Calculated properties

SiO$_2$/4H-SiC(11$\bar{2}$0), interstitial C (charge +2; 7.3 Å into the 4H-SiC from the interface; nearest its centre are C at 0.0 Å, C at 1.3 Å and Si at 1.9 Å) in a stack by PBEsol on HSE06 geometries (remark: atoms' shifts narrowly missed their lab check; one small model of the interface) -> initial-state C 1s binding-energy shift caused by the defect (one atom 1.3 Å from the defect's centre) 2.61 eV, initial-state Si 2p binding-energy shift caused by the defect (mean over 2 atoms 1.9 Å from the defect's centre) 1.19 eV, initial-state Si 2p binding-energy shift caused by the defect (one atom 2.6 Å from the defect's centre) 1.24 eV, initial-state Si 2p binding-energy shift caused by the defect (one atom 2.7 Å from the defect's centre) 1.18 eV, initial-state C 1s binding-energy shift caused by the defect (mean over 2 atoms 2.7 Å from the defect's centre) 0.88 eV, initial-state C 1s binding-energy shift caused by the defect (mean over 2 atoms 2.8 Å from the defect's centre) 0.94 eV